First-principles data

| Compound | Space group | Case | Functional | Remark | Result |
|---|---|---|---|---|---|
| α-quartz silicon(IV) oxide | #154 | Mg_Si-S_O, charge state 0 | r2SCAN | - | Bader charge of one Si atom 4.4 Å from the defect center 3.22 e; Bader charge of one O atom 4.5 Å from the defect center -1.62 e |
| (111)-oriented silicon with its outermost atoms capped 1:1 by CH3 | - | surface Si atom (bonded to 3 Si, and to F of the adsorbate; 2.0 Å below the adsorbate-free surface's top heavy atom) beside reacted BF3 (split into CH3BF2 (with CH3 from the slab, with no bond to the surface) and F (on Si)), surface concentration Γ = 0.87 nm⁻² | r2SCAN on r2SCAN+rVV10 geometries | other products may be lower | ground-state QTAIM charge of Si 0.57 e; atoms-in-molecules (AIM) charge on Si with the core vacancy present and its charge counted -0.38 e |
| clean NiSi(010) surface (indexed in Pnma with b as the shortest axis) | - | surface Si atom (bonded to 2 Ni, and to O and N of the adsorbate; 0.3 Å above the adsorbate-free surface's top heavy atom) beside reacted NO (split into N (on Ni and Si) and O (on Si)), surface concentration Γ = 0.89 nm⁻² | r2SCAN on r2SCAN+rVV10 geometries | the thin slab distorts; the surface is metastable, as it has a lower form; other products may be lower | ground-state QTAIM charge of Si 1.91 e; atoms-in-molecules (AIM) charge on Si with the core vacancy present and its charge counted 1.33 e |
| beta-trisilicon tetranitride | - | Ge_Si-O_N, q = -1, N site (3 × Si, 1.73 Å) | r2SCAN | - | Si Bader charge averaged over 2 atoms located 3.3 Å from the center of the defect 3.11 e; N Bader charge averaged over 2 atoms located 3.5 Å from the center of the defect -2.33 e; Bader charge of one N atom 3.6 Å from the defect center -2.33 e; N Bader charge averaged over 2 atoms located 4.1 Å from the center of the defect -2.34 e; Bader charge of one N atom 4.3 Å from the defect center -2.34 e |
| 4H-carborundum | - | O_i-O_i, 4H polytype, charge -2, atom: Si with 2 O at 1.63 to 1.77 Å and 3 C at 1.88 to 2.00 Å, 1.6 Å from the defect | r2SCAN | - | Si Bader charge q (ground state) 2.89 e; change in Si Bader charge relative to the perfect crystal 0.16 e |
| Mo(110)-(2×1)-O (θ = 1/2, 3-fold hollow sites) | - | Si atom (in SiH3; bonded to 3 H, and to O of the surface) of reacted SiH4 (split into SiH3 (on O) and H (on Mo)), surface concentration Γ = 0.89 nm⁻² | r2SCAN on r2SCAN+rVV10 geometries | other products may be lower | ground-state QTAIM charge of Si 2.75 e; atoms-in-molecules (AIM) charge on Si with the core vacancy present and its charge counted 2.03 e; Bader electrons gained by the adsorbate upon core-hole creation (overestimates the charge transfer) 0.52 |
| clean Si-Co-Si trilayer-terminated CoSi2(111) | - | Si atom (bonded to 2 F, and to Co and Si of the surface) of intact adsorbed SiF2, surface concentration Γ = 0.91 nm⁻² | r2SCAN on r2SCAN+rVV10 geometries | - | ground-state QTAIM charge of Si 1.85 e; atoms-in-molecules (AIM) charge on Si with the core vacancy present and its charge counted 1.25 e; Bader electrons gained by the adsorbate upon core-hole creation (overestimates the charge transfer) 1.43 |
| amorphous SiO2 film with Mo(110) top and bottom electrodes and 1.8 × 10¹⁴ cm⁻² of extra oxygen | - | Si atom (bonded to 2 O at 1.66 to 1.70 Å and 3 Mo at 2.63 to 2.80 Å; 3.3 Å from the defect's centre; 2.4 Å into the amorphous SiO2 from the electrode's outer plane) at Cl on O's site (2.0 Å into the amorphous SiO2 from the electrode's outer plane) in a stack | r2SCAN | one small model of the interface; the stack has a lower, rebuilt form; includes a wider rearrangement of the stack; atoms move off their sites | ground-state QTAIM charge of Si 1.50 e; number of extra electrons on the core-ionised atom in bands within approximately 1 eV of the Fermi level 0.03 |
| Ru | P63/mmc | Si on Ru's site at the coherent twin boundary on (10-12) | r2SCAN | - | q_Bader(Si), tighter site in the fault plane 0.50 e; shortest Si–neighbor bond length on the tighter site in the fault plane 2.5 Å; QTAIM charge of Si at a site remote from the fault 0.34 e; shortest interatomic distance to Si at a site far from the fault 2.634 Å; ΔV_rel at a site remote from the fault plane -1.0 Å^3 |
| tetragonal dimolybdenum nitride | #141 | silicon diffusion via vacancies, substitutional on the Mo site, paired with V_Mo | r2SCAN | - | Bader charge on Si at the saddle point 0.71 e; Si magnetic moment at the saddle point 0.0 μ_B; relaxation volume at the saddle point 3.1 Å^3; minimum Si-N distance at the transition state 1.78 Å |
| cubic titanium(III) nitride | #225 | silicon diffusion via vacancies, substitutional on the N site, paired with V_N | r2SCAN | - | Bader charge on Si at the saddle point -0.36 e; Si magnetic moment at the saddle point 0.0 μ_B; relaxation volume at the saddle point 16.9 Å^3; minimum Si-N distance at the transition state 1.76 Å |
| clean, distorted cubic TaN(100) surface | - | Si atom (bonded to 4 H, and to N of the surface) of intact adsorbed SiH4, surface concentration Γ = 0.65 nm⁻² | r2SCAN on r2SCAN+rVV10 geometries | the thin slab distorts; the surface is metastable, as it has a lower form; at best metastable, as a reacted form is lower | ground-state QTAIM charge of Si 2.67 e; atoms-in-molecules (AIM) charge on Si with the core vacancy present and its charge counted 1.73 e; Bader electrons gained by the adsorbate upon core-hole creation (overestimates the charge transfer) 0.86 |
| pristine iridium (111) substrate | - | Si atom (in Cl3Si; bonded to 3 Cl, and to Ir of the surface) of reacted SiCl4 (split into Cl3Si (on Ir) and Cl (on Ir)), surface concentration Γ = 0.98 nm⁻² | r2SCAN on r2SCAN+rVV10 geometries | other products may be lower | ground-state QTAIM charge of Si 2.46 e; atoms-in-molecules (AIM) charge on Si with the core vacancy present and its charge counted 1.50 e; Bader electrons gained by the adsorbate upon core-hole creation (overestimates the charge transfer) 1.25 |
| monoclinic hafnium(IV) oxide | - | Si_Hf-Si_Hf, charge 0, atom: Si with 4 O at 1.65 to 1.72 Å, part of the defect | r2SCAN | - | Si Bader charge q (ground state) 3.16 e |
| pristine copper (111) substrate | - | Si atom (bonded to 3 H, and to 2 Cu of the surface; one of 2 alike) of intact adsorbed Si3H8, surface concentration Γ = 1.14 nm⁻² | r2SCAN on r2SCAN+rVV10 geometries | partly dissociated, with a bond stretched by over 18% | ground-state QTAIM charge of Si 1.79 e; atoms-in-molecules (AIM) charge on Si with the core vacancy present and its charge counted 0.79 e; Bader electrons gained by the adsorbate upon core-hole creation (overestimates the charge transfer) 1.08 |
| bare C54-phase TiSi2(001) | - | surface Si atom (bonded to 3 Si and 4 Ti, and to Al of the adsorbate; 0.6 Å below the adsorbate-free surface's top heavy atom) beside intact adsorbed AlMe2(OiPr), surface concentration Γ = 0.64 nm⁻² | r2SCAN on r2SCAN+rVV10 geometries | the thin slab distorts; the surface is metastable, as it has a lower form; a bond of the surface opens | ground-state QTAIM charge of Si -0.97 e; atoms-in-molecules (AIM) charge on Si with the core vacancy present and its charge counted -1.89 e |